Calculated properties

compound; symmetry; case; functional; remark; result
Ir-In compound IrIn₂; Fddd; structure optimized with r2SCAN, axes chosen so that c > b > a; HSE06 + Boltzmann transport with a constant mean free path; the same calculation in r2SCAN missed its lab check; "initial slope dρ_H/dB of the ordinary Hall resistivity for B ∥ a at 295 K (negative if electron-like) -1.49 ×10⁻¹⁰ m³/C; weak-field ordinary Hall coefficient at 295 K with the magnetic field along the b axis 4.22 ×10⁻¹⁰ m³/C; RH (ordinary, B → 0, B ∥ c, T = 295 K, negative if electron-like) 0.530 ×10⁻¹⁰ m³/C; ordinary Hall effect (OHE) coefficient averaged over orientations at 295 K (weak field, negative for electrons) 1.09 ×10⁻¹⁰ m³/C"
antipolar Pbca Hf₀.₅Zr₀.₅O₂ (100) slab in vacuum (6 cation layers); -; planes indexed in a 10.0 × 5.2 × 5.1 Å lattice, alternating hafnium and zirconium planes, NH replacing oxygen at 1 site(s) per 27 Å² on each face; r2SCAN+rVV10; not checked against measurements; "average bond length in cation layer 1 from the surface (averaged over both surfaces) 2.097 angstrom; average bond length in cation layer 2 from the surface (averaged over both surfaces) 2.112 angstrom; average bond length in cation layer 3 from the surface (averaged over both surfaces) 2.140 angstrom"
otherwise pristine 2×1-reconstructed silicon (001) surface; -; band of the wag of SiH2 bonded to Ge and Si (one mode per cell) at the reacting site before the step SiH2* → SiH* + H* (bridging neighbouring atoms of two dimers in one row (Si and Ge)), 2.4 nm² surface cell; rev-vdW-DF2; not checked against measurements; surface-normal component of the infrared intensity per cell 0.5 km/mol
anatase cell of 12 TiO₂ units in which zinc replaces 1 of the titanium atoms and 1 oxygen atom is missing; -; most stable of the configurations tested, unstressed; DFT (LDA); "the same calculation in r2SCAN+rVV10 missed its lab check; these methods wrongly put other TiO2 phases below rutile"; energy difference ΔE relative to the rutile structure -9.2 meV per formula unit
elementary step Mo((CH₃)₃CN)2* → Mo((CH₃)₃CN)* + (CH₃)₃CN* on molybdenum (321); -; -; RPBE//rev-vdW-DF2; -; forward activation barrier from the adsorbed reactant 0.55 eV
Σ57 (227)[1-10] symmetric tilt grain boundary in fcc Ir; -; -; DFT-PBEsol; the same calculation in r2SCAN missed its lab check; GBE (grain boundary energy) 1.503 J m-2
gas-phase reaction NbF4(OEt) → NbF4 + OEt; -; -; r2SCAN-D4//PBE0-D3(BJ); not checked against measurements; bond-breaking enthalpy at 298 K 381.0 kJ/mol
gas-phase dissociative electron attachment e⁻ + SiMe3(NMe2) → SiMe3 + NMe2⁻; -; -; B2GP-PLYP-D3(BJ)//ωB97X-D3(BJ); not checked against measurements; thermochemical threshold at 0 K 3.58 eV